Q: What does r2SCAN+rVV10 give for Sr3SbN (P63/mmc)?
A: The bulk modulus is 44 GPa.

Task: estimate the r2SCAN meta-GGA result for ternary skutterudite Ge<sub>3</sub>Ir<sub>2</sub>S<sub>3</sub>.
Answer: bulk modulus 134 GPa

Task: estimate the r2SCAN meta-GGA result for Sc<sub>6</sub>SbSe<sub>3</sub> (P2<sub>1</sub>/m).
Answer: bulk modulus 69 GPa

Task: estimate the r2SCAN meta-GGA result for Ag2Cr2O7 (P-1).
Answer: bulk modulus 44 GPa